Calculated properties

elemental silicon, nearest-neighbor Ag_Si–H_i pair, ground-state configuration in each charge state / HSE06 (remark: the spin is unsure; it may have changed its form) / thermodynamic transition level ε(0/-1) relative to the valence band maximum at a hydrostatic volumetric strain of +1.5% 0.776 eV / defect level (0/-1) above E_v with -2% biaxial strain in the (001) plane, in the energetically preferred orientation 0.715 eV / defect level (0/-1) above E_v with +2% biaxial strain in the (001) plane, in the energetically preferred orientation 0.572 eV
cobalt metal in #225, silicon impurity atom on the (111) facet, unreconstructed vicinal (332), close-packed B-type steps (triangular microfacet), terrace width 11.3 Å, one Si per 7.3 Å of step length, Si adatom at an hcp terrace site / PBEsol (remark: converged only to about 0.04 eV) / ΔΦ relative to the clean surface -0.09 eV
unsupported (0001) film of hexagonal (P-3m1) La2O3, 4 cation layers thick, Miller indices referred to a 3.9 × 3.9 × 6.1 Å cell, 2×2 surface cell, 1 NH3 adsorbed per 53 Å² cell on each surface / HSE06 on r2SCAN+rVV10 geometries (remark: this method missed its lab check; sensitive to the arrangement of H; the k-mesh can miss a band edge) / depth of the bulk valence band maximum below the average of the two surface vacuum levels 5.19 eV
hydroxylated w-ZnO(0001) with a bridging OH coverage of 5.6 nm⁻², F atom (in ClF2; bonded to Cl, and to Zn of the surface) of reacted ClF3 (split into ClF2 (on O and Zn) and F (on Zn)), coverage 0.92 × 10¹⁴ cm⁻² / PBEsol ΔSCF on r2SCAN+rVV10 geometries (remark: not checked against measurements; the slab has an unscreened polarization field; other products may be lower; less sure, as electrons probably drifted into a level that the hole pulls down) / F 1s BE shift from the 3-atom average of F bonded to Cl in gas-phase ClF3 -5.63 eV
germanium, Au_Ge, S = 1/2 center of roughly Cs symmetry in charge state -2, lattice constants from experiment / PBEsol on HSE06 geometries (remark: not a gapped ground state in this method; sensitive to the k-mesh) / total spin population on the Au atoms 0.10 electrons / total spin population on the Ge atoms 0.90 electrons
diffusion of the interstitial C along the coincidence interface of tetragonal MoSi2(110) with two sheets of graphene, cell matching 4:13, misorientation 13.9°, strain on graphene 2.1%/1.8% / RPBE+D4 (remark: the same calculation in r2SCAN missed its lab check; an idealized interface; its electronic state is unsure; its dispersion energy is unsure) / energy change on moving the defect from bulk MoSi2 to the boundary (negative if energetically favourable) -3.61 eV
amorphous InGaZnO4 with 6.9 OH per nm², band of the O-H stretch of weakly hydrogen-bonded OH bonded to Ga (one mode per cell) at the reacting site before the step O-H* + MoO2Cl2 → O-MoO2Cl* + HCl, 1.2 nm² cell / PBEsol (remark: not checked against measurements; one small patch, and a learned potential made the glass; rough, from few k-points) / IR intensity per cell summed over both in-plane directions 430 km/mol
amorphous Ga-Zn oxide (Ga:Zn = 2:1), O atom (bonded to 2 Ga and 1 Zn; 2.74 Å from the defect) at an O vacancy (charge 0; the missing O was bonded to 3 Ga; nearest metals Ga at 1.4 Å, Ga at 1.6 Å, Ga at 2.0 Å, Zn at 3.4 Å and Ga at 3.5 Å) / r²SCAN (remark: such values missed their lab check; a learned potential made the glass) / electric quadrupole coupling constant C_Q of the O-17 nucleus 4.88 MHz / quadrupolar asymmetry 0.64
GaAl3P4 in P-43m, As on P's site, an ordered alloy / DD-RSH-CAM / only thermodynamically stable charge state 0.00 e
LiF(100) slab, ligand transfer F* + BFCl2 → Cl* + BF2Cl, which hands Cl to a top Li atom (originally bonded to 5 F), in-plane supercell area: 1.18 nm2 / r2SCAN+rVV10 / d_Cl-Li (new bond, product) 2.37 angstrom
bixbyite diindium trioxide in #206, nearest-neighbor Ti_In–V_In pair, on In bonded to 6 O at 2.18 Å on average and In bonded to 6 O at 2.19 Å on average, magnetization 1 μB per cell at charge +1 and 0 μB per cell at charge 0 / HISS (remark: one charge is never the lowest (negative U); such barriers missed their lab check, and real ones can be far lower) / classical electron capture barrier at charge +1 from the configuration coordinate diagram 0.03 eV / Marcus barrier for conduction-band electron capture by the +1 charge state 0.03 eV
theta-aluminum(III) oxide, nearest-neighbor N_O–V_Al pair, charge +4, at a 3-fold site of O, Cs symmetry, local vibrational mode: the highest of 3 / r²SCAN (remark: its lab check passed, but had no case like this; the structure may be metastable in r2SCAN) / mode frequency (harmonic) 1430 1/cm / harmonic wavenumber for a supercell of 100 lattice sites with single-k-point sampling 1431 1/cm / harmonic vibrational frequency with the defect's ¹⁴N replaced by ¹⁵N 1396 1/cm / harmonic frequency ω with an O atom 1.25 Å away from the defect's N labeled as ¹⁸O instead of ¹⁶O 1417 1/cm
amorphous Ga-Zn oxide (Ga:Zn = 5:1), Zn atom (bonded to 4 O at 1.91 to 2.03 Å), defect-free, quenched sample 5 / LAK on r2SCAN geometries (remark: such values missed their lab check; a learned potential made the glass) / ⁶⁷Zn C_Q -18.9 MHz
zircon (ZrSiO4), nearest-neighbor F_O–P_Si pair, charge -1, spin 1/2, about C1 symmetry, nucleus: P with 3 O at 1.62 to 1.65 Å, part of the defect, 3.06 Å from the atom with the most spin / PBEsol on HSE06 geometries (remark: this charge is never the stable one) / N↑ − N↓ in the atom's Voronoi cell 0.047 electrons
vanadium(III) nitride in #225, stretched along [100], otherwise unconstrained / r²SCAN (remark: in r2SCAN the structure is unstable, or nearly so, even before it's strained; run without spin, though a magnetic state lies lower at the highest stress) / min. V-N distance at max. stress (neighbors defined at zero strain) 2 angstrom / maximum V–N bond length at peak stress (bonds as defined in the unstrained crystal) 2.36 angstrom
the reaction Pt(CH3)(Cp)* → Pt(Cp)* + CH3* on Pt(111) / harmonic transition-state theory on RPBE//rev-vdW-DF2 / log10 k_b (s⁻¹ per site, unit coverages) at 300 °C -1.0
SiO2 (amorphous, free surface OH: 1.4 nm⁻²), etch step (*O)SiF3 + HF(g) + H2O(g) → *OH + H2O(g) + SiF4(g) (HF breaking the last Si-O back bond, with H2O as the proton's relay; once the site has reacted with 2 HF), initial coordination shell of the reacting Si: 3 F at 1.56, 1.57 and 1.58 Å plus 1 O at 1.59 Å, scissile bond 1.59 Å, supercell area 1.45 nm² / r2SCAN+rVV10 (remark: one patch of a glass that a learned potential made; one site of one small amorphous model; the surface is metastable, as it has a lower form) / equilibrium length of the product's new O-H bond 0.97 angstrom
the reaction MoI4(g) + 8 SiH3Cl(g) → MoSi2(s) + 4 SiCl2(g) + 2 SiI2(g) + 12 H2(g) / r2SCAN+rVV10//rev-vdW-DF2 (remark: this method missed its lab check, putting depositions too far uphill) / ΔE_elec of reaction 6.54 eV / reaction Gibbs energy at 200 °C with all gaseous species at partial pressures of 1 bar 0.77 eV / reaction Gibbs energy at 300 °C with all gaseous species at partial pressures of 1 bar -0.29 eV / reaction Gibbs energy at 400 °C with all gaseous species at partial pressures of 1 bar -1.37 eV
hydroxylated MgO(111) surface with 13.1 bridging OH groups per nm², intact adsorbed ZrCl4, coverage 1.09 × 10¹⁴ cm⁻² / r2SCAN on r2SCAN+rVV10 geometries / ΔE_vac relative to the adsorbate-free surface 3.92 eV
amorphous In-Ga-Zn oxide (In:Ga:Zn = 3:2:1), O atom (bonded to 2 Ga and 1 Zn; 2.56 Å from the defect) at interstitial H (charge -1; as H on metal; nearest metals Zn at 1.7 Å, Zn at 1.8 Å, Ga at 3.1 Å, Zn at 3.1 Å and Ga at 3.2 Å) / LAK on r2SCAN geometries (remark: such values missed their lab check; a learned potential made the glass; usually not the lowest form at this charge) / electric quadrupole coupling constant C_Q of the O-17 nucleus 5.25 MHz
SiO2 on Si0.75Ge0.25(001) strained to Si, Si dangling bond (backed by two Si and one Ge, a centre of the Pb family) with added S near the interface, 0.9 Å into the Si0.75Ge0.25 from interface 1 / r²SCAN (remark: one site in one model; the site was built around H, so may be tight; a lower structure may be missing; not checked against measurements) / passivation reaction energy (negative if exothermic) exchanging atoms with orthorhombic S8 (Fermi level at mid-gap of Si0.75Ge0.25) -0.96 eV / passivation reaction energy (negative if exothermic) from H2S, releasing H2 (Fermi level at mid-gap of Si0.75Ge0.25) -0.68 eV
amorphous As2Se3 network, reaction As-As + HCl → As-Cl + H-As of one molecule with one As-As bond, at one typical 2.52 Å bond, attacked As bonded to 2 Se and 1 As, leaving As bonded to 2 Se and 1 As at 93° and 106° to the bond / PBE0-D3(BJ) on r2SCAN+rVV10 geometries (remark: a learned potential made the glass) / calculated band gap E_g at Γ of the pristine host (no molecule present) 2.58 eV / calculated E_g(Γ) of the cell in the reactant complex 2.56 eV / calculated supercell band gap at Γ in the product state 2.62 eV
H out-diffusion at the Mo(111) surface, 9.7 H nm⁻² adsorbed layer with 5 atoms per cell, most weakly bound atom from its lowest-energy site at depth 2.15 to 4.3 Å to its lowest-energy site at depth 0 to 2.15 Å, other atoms of the layer left on the surface, tunneling excluded / rev-vdW-DF2 + harmonic transition-state theory (remark: not checked against measurements) / log₁₀ k (T = 200 °C, k in s⁻¹) 11.7 / log₁₀ k (T = 300 °C, k in s⁻¹) 12.0 / log₁₀ k (T = 400 °C, k in s⁻¹) 12.2
AlH2(N(CH3)2)(a) → AlH2(a) + N(CH3)2(a) on mixed Al/Ru-terminated RuAl (110) / r2SCAN+rVV10//rev-vdW-DF2 (remark: the same calculation in rev-vdW-DF2 missed its lab check; the slab's lower magnetic state isn't used) / energy barrier for the surface reaction from the adsorbed initial state 1.11 eV / apparent activation energy relative to the gas-phase reactant -3.21 eV